wurtzite ZnO (P63mc), S on O's site next to interstitial H, charge +1, atom: Zn with 3 O at 1.88 to 2.39 Å, 1 S at 2.22 Å and 2 Zn at 2.71 to 2.72 Å, 2.2 Å from the defect; PBEsol ΔSCF on r2SCAN geometries (remark: such values missed their lab check, which had only other elements); Zn 2p binding energy shift with respect to the pristine bulk 1.28 eV
amorphous SiO2 with a surface OH density of 4.1 nm⁻², etch step (*O)2Si(OH)2 + H2O(g) + NH3(g) → (*O)Si(OH)3 + *OH + NH3(g) (H2O breaking the Si-O back bond, with NH3 as the proton's relay; once the site has reacted with 1 H2O), Si center with Si-O distances of 1.61, 1.63, 1.63 and 1.63 Å before reaction, 1.63 Å bond cleaved, 1.45 nm² simulation cell; HSE06-D3(BJ)//r2SCAN+rVV10 with a ωB97M-V cluster correction (remark: not checked against measurements; one patch of a glass that a learned potential made; one site of one small amorphous model; the surface is metastable, as it has a lower form); co-adsorption energy of the two reactant molecules (negative if bound) -1.53 eV; ΔE (separated reactants → separated products) -0.16 eV; ΔE_rxn from isolated reactants to adsorbed products (before desorption) -0.66 eV; E_des of the gaseous product 0.50 eV
clean a-InGaZnO4 slab, surface Ga atom (bonded to 4 O, and to S of the adsorbate; 1.7 Å below the adsorbate-free surface's top heavy atom) beside intact adsorbed EtSH, adsorbed at an areal density of 0.86/nm²; PBEsol ΔSCF on r2SCAN+rVV10 geometries (remark: its lab check passed, but had no case like this; one small patch, and a learned potential made the glass; its calibration, in a metal, may not carry over; at best metastable, as a reacted form is lower); Ga 2p3/2 BE (vs. E_vac of the adsorbate-free surface, one-point calibration to experiment) 1122.58 eV
decomposition of chemisorbed or physisorbed AlClI to surface-bound AlCl and I on Al/Co-terminated CoAl(110); optB88-vdW//rev-vdW-DF2 (remark: this method puts whole depositions too far uphill; a bond is so stretched that an adsorbate may be little more than its pieces); reaction energy with each species adsorbed separately -0.16 eV
pseudomorphic Rh/Pd(111); r2SCAN+rVV10 (remark: this method missed its lab check on wetting; the program warned about an electronic state; the slab's magnetism may be an artefact); differential formation energy per atom of monolayer 1, unstrained bulk metal reference (wetting if negative) 0.40 eV; incremental formation energy per atom of layer 2 vs. unstrained bulk metal 0.03 eV; incremental formation energy per atom of layer 3 vs. unstrained bulk metal 0.07 eV; Δγ for the first monolayer, bulk-metal reference 0.98 J m-2; per-atom atomization energy of the first adsorbed monolayer, to free atoms and the bare substrate 5.39 eV; energy per film atom to move the first monolayer from on top of the substrate to just below its top layer -0.26 eV
reaction Ir(CH2CHCH2)3(g) → Ir(s) + 3/2 CH3CHCH2(g) + 3/2 CH2CCH2(g); ωB97M-V with measured sublimation enthalpies (remark: this method missed its lab check); reaction enthalpy at 298 K 0.56 eV
bare Ru(0001), (1-ethyl-1,4-cyclohexadiene)(ethylbenzene)ruthenium adsorbed on a full inhibitor layer of trimethoxy(propyl)silane (bound by Si(nPr)(OMe)3 → SiC6H15O3* + ½ H2; 1.9 per nm²), less one molecule per cell,, 1.57 nm² cell; rev-vdW-DF2//r2SCAN+rVV10 (remark: not checked against measurements); molecular E_ads, negative for exothermic adsorption -1.44 eV
gas-phase dissociative electron attachment e⁻ + Ti(SiMe3)Cl3 → Ti(SiMe3)Cl2 + Cl⁻; PBE0-D3(BJ)//ωB97X-D3(BJ) (remark: not checked against measurements); 0 K thermochemical limit for the reaction 0.92 eV
amorphous mixed oxide of indium, gallium and zinc in the atomic proportions 1:3:2, O atom (bonded to 1 In and 2 Ga at 1.82 to 2.23 Å), pristine structure from quench run 2; r2SCAN with semicore states (remark: such values missed their lab check; a learned potential made the glass); ¹⁷O C_Q 6.08 MHz
isolated neutral Be–K diatomic system, lowest-energy electronic solution found, head-on encounter, energy as ECM; scalar-relativistic r2SCAN (remark: not checked against measurements); turning-point distance for a collision energy of 1000 eV 0.2761 Å; turning-point distance for a collision energy of 3000 eV 0.1518 Å
amorphous ternary oxide containing indium and zinc in a mole ratio of 1 to 1, O atom (bonded to 3 In and 1 Zn; 3.50 Å from the defect) at an O vacancy holding one H (charge +1; as H on metal; the missing O was bonded to 1 In and 3 Zn; nearest metals Zn at 1.9 Å, Zn at 2.0 Å, Zn at 2.1 Å, Zn at 2.7 Å and In at 3.0 Å); r2SCAN (remark: not checked against measurements; a learned potential made the glass; includes a lasting rearrangement of the glass; without the cell's charged background, about 0.2 eV higher per unit of positive charge; with the core hole its sign may differ); initial-state O 1s core-level binding energy shift relative to the O average in the defect-free film -0.37 eV; ΔEB(O 1s, initial state) with respect to the same site in the defect-free cell -0.10 eV
BaIrIn4 (Pmma), r²SCAN geometry, b < c < a setting; HSE06; mean Fermi velocity vF 7.37 ×10⁵ m/s
gaseous HfCp(OH)3, name: (cyclopentadienyl)trihydroxohafnium; ωB97M-V without VV10//ωB97X-D3(BJ) (remark: not checked against measurements); α_iso (static, electronic) 15.0 Å^3
extra Li atom in FSG dielectric (SiOF) (7% F), defect charge +1, EF at mid-gap, mean over cells (lowest-energy site in each); PBEsol on r2SCAN geometries (remark: not checked against measurements; the glass is a bond-switching model); solution energy with bulk lithium as the reference state -1.81 eV; solution energy with a gas-phase Li atom as reference -3.49 eV
an O vacancy with added F near the interface of HfO2/SiO2 on Si0.75Ge0.25(001) strained to Si, 0.1 Å into the amorphous SiO2 from interface 1, the upper (001) face of Si0.75Ge0.25 against SiO2; HISS (remark: one site in one model; the same calculation in HSE06 missed its lab check); energy of the +1/-1 transition level relative to the valence-band edge of Si0.75Ge0.25 0.77 eV
gas-phase dissociative ionization e⁻ + PHMe2 → PMe2 + H⁺ + 2 e⁻; PBE0-D3(BJ)//ωB97X-D3(BJ) (remark: not checked against measurements); 0 K thermochemical limit for the reaction 16.87 eV